Computed values

Calculations on dissociation of adsorbed CHCHCC into adsorbed C₂H₂ and C2 on Al/Cu-terminated η2-CuAl(001) (axis setting b < c < a) with rev-vdW-DF2 (remark: not checked against measurements) yield a reaction energy relative to isolated adsorbed species, without coadsorbate interactions of 0.43 eV.

With RPBE//rev-vdW-DF2, we obtain for Al(Me-amd)(CH₃)₂* → Al(Me-amd)(CH₃)* + CH₃* on the Al/Ru-terminated RuAl(110) surface (Me-amd: N,N'-dimethylacetamidinate) (remark: this method puts whole depositions too far uphill) a reaction energy relative to isolated adsorbed species, without coadsorbate interactions of -0.51 eV.

With RPBE//r2SCAN+rVV10, we obtain for the ligand transfer F* + AlCl(CH3)2 → CH3* + AlFCl(CH3), which hands CH3 to a top Sc atom (originally bonded to 5 F; already with 1 CH3 in place of as many F) on ScF₃(100) (5-fold-coordinated site) (1.62 nm² cell) (remark: not checked against measurements; other bonds change too; the product has a lower form) a ΔE_rxn (separated reactants → separated products) of 1.67 eV and a desorption energy of the volatile product of 0.95 eV.

With RPBE//rev-vdW-DF2, we obtain for the dissociation of adsorbed NH₃ into adsorbed NH₂ and H on Ir(111) with 1.9 preadsorbed Cp ligands per nm² (1.61 nm² cell) (remark: not checked against measurements; the layer rearranges into a lower form than its reference; the layer has a lower arrangement that the search missed) a reaction energy relative to isolated adsorbed species, without coadsorbate interactions of 0.34 eV.

With rev-vdW-DF2, we obtain for the reaction NiCp2* → Ni(Cp)* + (Cp)* on Ni/Si-terminated NiSi(010) (axes b < a < c) (remark: this method puts whole depositions too far uphill) a reaction energy relative to isolated adsorbed species, without coadsorbate interactions of -2.62 eV.

Calculations on *NH₃ → *NH₂ + *H on C₂H₅*-precovered Ru(0001), 5.9 C₂H₅* nm⁻² (1.02 nm² cell) with optB88-vdW//rev-vdW-DF2 (remark: not checked against measurements) yield a reaction energy relative to isolated adsorbed species, without coadsorbate interactions of -0.17 eV.

Calculations on SiCl₂SiCl₃(ads) → SiCl₃(ads) + SiCl₂(ads) on C54-TiSi₂(131), Si/Ti-terminated, Miller indices referred to axes a < b < c with rev-vdW-DF2 (remark: not checked against measurements) yield a reaction energy relative to isolated adsorbed species, without coadsorbate interactions of -1.57 eV.

Calculations on the reaction Ga-O + NH3 → Ga-NH2 + H-O of one molecule with one Ga-O bond in glassy Ga₂O₃ (at one 1.78 Å bond picked for a low transition state, with the attacked Ga bonded to 4 O, and the leaving O to 2 Ga at an angle of 140° to the bond) with rev-vdW-DF2 on r2SCAN+rVV10 geometries (remark: the same calculation in r2SCAN+rVV10 missed its lab check on reaction energies; a learned potential made the glass; other bonds change too; the search is unsure in glasses with a metal; the attacked bond doesn't fully break) yield a reaction energy relative to the gas-phase molecule and the pristine glass (negative = exothermic) of -0.39 eV.

Calculations on the reaction Ge-Se + NH3 → Ge-NH2 + H-Se of one molecule with one Ge-Se bond in glassy GeSe (lowest found in a search over such bonds) with PBE0-D3(BJ) on r2SCAN+rVV10 geometries (remark: the same calculation in r2SCAN+rVV10 missed its lab check on reaction energies; a learned potential made the glass) yield a reaction energy relative to the gas-phase molecule and the pristine glass (negative = exothermic) of 0.52 eV.

With optB88-vdW//rev-vdW-DF2, we obtain for the reaction Al(CH2CHCH2)Cl2* → Al(CH2CHCH2)Cl* + Cl* on Al-terminated NiAl(100) (remark: this method puts whole depositions too far uphill) a reaction energy relative to isolated adsorbed species, without coadsorbate interactions of -0.14 eV.

Calculations on the reaction HCO* → CO* + H* on Al-terminated D023-ZrAl3(110) with rev-vdW-DF2 (remark: not checked against measurements) yield a reaction energy relative to isolated adsorbed species, without coadsorbate interactions of 0.27 eV.

With optB88-vdW//rev-vdW-DF2, we obtain for the elementary step SiF₂I₂* → SiF₂I* + I* on the Si-terminated ZrSi₂(021) surface, axes c < a < b (remark: not checked against measurements) a reaction energy relative to isolated adsorbed species, without coadsorbate interactions of -1.66 eV.

Calculations on the reaction Rh(cod)(Cp)* → Rh(cyclo[CCHCHCHCH])(cod)* + H* on Rh(100) (cod: 1,5-cyclooctadiene) with optB88-vdW//rev-vdW-DF2 (remark: this method puts whole depositions too far uphill; an adsorbate's ring lies on the surface, and has nearly left its metal) yield a reaction energy relative to isolated adsorbed species, without coadsorbate interactions of -2.16 eV.

With HSE06-D3(BJ)//r2SCAN+rVV10, we obtain for the etch step *Ga + *SbH2 + HF(g) → *Ga-F + SbH3(g) (HF turning SbH2 into SbH3; once the site has reacted with 2 HF) on bare GaSb(110) surface (1.58 nm² cell) (remark: not checked against measurements; other bonds change too; the reference surface relaxed to a lower form) an energy of reaction at the most favorable site found, from isolated reactants to desorbed products of 0.56 eV.

Calculations on the bond-breaking step SiClCH₃* → CH₃* + SiCl* on the Mo/Si-terminated (110) slab of tetragonal MoSi₂ with r2SCAN+rVV10//rev-vdW-DF2 (remark: not checked against measurements) yield a reaction energy relative to isolated adsorbed species, without coadsorbate interactions of 0.58 eV.

With rev-vdW-DF2//r2SCAN+rVV10, we obtain for the reaction AlCl3(g) + NH2* → NH(AlCl2)* + HCl(g) (exchange with a surface group; the two bonds swap partners) at a surface In atom on otherwise H-covered InN(0001) (H on three top atoms in four, a neighbouring In bears H, 1.30 nm² cell) (remark: not checked against measurements; other bonds change too; the surface rearranged as it relaxed) a ΔE_rxn from the separated reactants to the separated products of -0.13 eV, an energy change from separated reactants to products still adsorbed on the surface of -0.33 eV and a desorption energy of the gas-phase product of 0.20 eV.